formula & space group & case & functional & result \\
\hline
AlCuPt2 & #47 & - & r2SCAN+D3(BJ)-ATM & formation enthalpy -0.74 eV per atom \\
rock-salt silver fluoride & #225 & - & SCAN & DOS near EF (about ±0.2 eV) 0.530 states/eV per atom; average Fermi velocity 1.579 10⁵ m/s \\
LaPdAl & Pnma & on the lattice of GdPdAl & PBEsol+DMFT & largest lasting magnetic moment of any d shell in the paramagnetic regime 0.000 Bohr magnetons; highest instantaneous on-site magnetic moment of the d electrons 0.767 Bohr magnetons; quasiparticle mass enhancement factor m*/mb 1.004 \\
LuOPV & #51 & (100) plane strained biaxially by +2% & MACE-MPA-0+D3(BJ) (machine-learned potential) & strain energy per atom 10.66 meV/atom; average in-plane normal stress (+ tensile, − compressive) 4.916 GPa \\
C6H8N2O2 & #14 & pressure: 2 GPa & OFR2 & directionally averaged hole effective mass (harmonic mean) 2.319 m_0 \\
Al4As3Ga4P5 & #25 & - & PET-OMat-S (machine-learned potential) & formation enthalpy -0.47 eV per atom \\
AsTiW & #189 & - & DFT (PBEsol) & formation enthalpy -0.46 eV per atom \\
C3H3N7S3 & #2 & pressure: 1.5 GPa & rVV10 & calculated band-gap energy 0.48 eV \\